HSE06 + SOC predicts that conduction-band electrons in SSc₂Si (R3̄m, rhombohedral) has a max. power factor/τ (T = 300 K) of 0.77 ×10¹⁰ W/(m K² s), a max. power factor/τ (T = 600 K) of 2.8 ×10¹⁰ W/(m K² s) and a max. power factor/τ (T = 900 K) of 6.0 ×10¹⁰ W/(m K² s). HSE06 + SOC predicts that p-type conduction in alpha-BrHfN has a max. power factor/τ (T = 300 K) of 6.6 ×10¹⁰ W/(m K² s), a max. power factor/τ (T = 600 K) of 13 ×10¹⁰ W/(m K² s) and a max. power factor/τ (T = 900 K) of 18 ×10¹⁰ W/(m K² s).